Computed values

| compound | symmetry | system | functional | remark | ΔHf [eV per atom] |
|---|---|---|---|---|---|
| Hf₂ZrC₃ | P2/m | - | DFT (PBEsol) | - | -1.00 |
| ZrTiSnSe₆ | Cm | two-dimensional (2D) nanosheet, 1-layer-thick film | SevenNet-0 (machine-learned potential) | doubtful: it includes the strain energy of another functional's geometry | -0.94 |
| BaSr₃Cu₂O₆ | C2 | - | r2SCAN meta-GGA | doubtful: it includes the strain energy of another functional's geometry | -2.29 |
| HfZr | P6̄m2 | - | DFT (PBEsol) | - | 0.00 |
| L12 Fe3Pt | Pm-3m | - | DFT (PBE) | doubtful: it includes the strain energy of another functional's geometry | -0.06 |
| CoNi₂Si₆ | I4/mmm | - | DFT (PBE) | - | -0.42 |
| InGaAl2SiO8 | Cm | - | PBE+D3 | - | -2.45 |
| Ba₂ZrSnO₆ | Fm3̄m | - | r2SCAN meta-GGA | - | -3.06 |